Computed values

K2GeSe3 (space group P-1) was studied in r2SCAN+rVV10, where its one-dimensional rms displacement of K atoms at 298 K equals 0.180 Å, its one-dimensional rms displacement of Ge atoms at 298 K equals 0.134 Å and its one-dimensional rms displacement of Se atoms at 298 K equals 0.159 Å.